First-principles data

The reaction O-SbCl2* + Sb(SiMe3)3 → O-SbCl(Sb(SiMe3)2)* + SiMe3Cl (ligand swap with a co-reactant; following O-H* + SbCl3 → O-SbCl2* + HCl; the grafted Sb is bonded to one O of the surface) on low-cristobalite SiO2(101) with 4.9 single silanol groups per square nanometre (slab model with a 1.63 nm² lateral cell) was studied in RPBE//r2SCAN+rVV10 (remark: not checked against measurements), where its activation barrier from the adsorbed state equals 0.76 eV, its TS energy vs. separated reactants equals 1.24 eV, its barrier for the back reaction of the adsorbed products equals 1.28 eV and its overall activation energy, largest rise from any state to a later one, with desorption included equals 1.24 eV.